Simulation summary

* HfZrO4 (space group I41/a): PBEsol (remark: doubtful) mean distance from Zr to its 4 nearest neighbours 2.078 Å